DFT results

clean β-Ga₂O₃(010), reaction GaCl3(CH3CN)* + CH3CN(g) → GaCl3(CH3CN)2* at a top Ga atom (originally bonded to 3 O), 1.37 nm² cell by ωB97M-V//r2SCAN+rVV10 (remark: not checked against measurements; a state may be metastable; the surface is metastable, as it has a lower form) -> ligand-uptake reaction energy -0.70 eV
chlorinated monoclinic HfO2(-111), with 9.2 Cl per nm², reaction Hf(OiPr)2* + Cl* + iPrOH(g) → Hf(OiPr)3* + HCl(g) at a top Hf atom (originally bonded to 4 O and 3 Cl), 1.31 nm² cell by r2SCAN+rVV10 (remark: not checked against measurements; includes the strain of a crowded layer; may include a rearrangement of the surface) -> ligand-uptake reaction energy -0.06 eV